Computed values

Within PBEsol, Ir replacing Co (8-fold site) in Co₄Ga₃Ge (P4/mmm) (on 1 of 16 sublattice sites) (remark: doubtful: the average over energy may be far from the value at the Fermi level itself, and can even change the other way) is found to have a spin polarization near the Fermi level of 11.24 %.
Within r²SCAN, Li replacing Si in Co₃Si (P6₃/mmc) (Li doping level: 25%) is found to have a spin polarization near the Fermi level of -59.76 % and a max. atomic spin moment ms of 1.791 μ_B.
Within PBEsol, the MnAuCuAl(110) surface (F4̄3m) (slab thickness = 6.5 Å) (remark: doubtful) is found to have a spin polarization near the Fermi level of -26.18 %.
Tb₂Ni₂Sn (P4/mbm) was studied in PBEsol, where its spin polarization near the Fermi level equals -80.39 % and its max. atomic spin moment ms equals 5.906 μ_B.
Within PBEsol, N replacing O (next to 1 Mn) in Sr₄RuMnO₈ (Cmmm) (on 1 of 16 sublattice sites) (remark: not the ground state; doubtful) is found to have a spin polarization near the Fermi level of -10.52 %.
Cd substituting for Al in TiFe2Al (P4/mmm) (12.5% Cd) was studied in AM05 (remark: doubtful: the average over energy may be far from the value at the Fermi level itself, and can even change the other way), where its spin polarization near the Fermi level equals -41.86 %.
L12 TiCo3 (Pm-3m) was studied in PBEsol (remark: doubtful: the cells may be in different spin or electronic states, so their differences needn't come from the stated change), where its spin polarization near the Fermi level equals -13.68 % and its max. atomic spin moment ms equals 0.265 μ_B.
Within r²SCAN, Ni3In (P63/mmc) (remark: doubtful: the average over energy may be far from the value at the Fermi level itself, and can even change the other way) is found to have a spin polarization near the Fermi level of -40.38 %.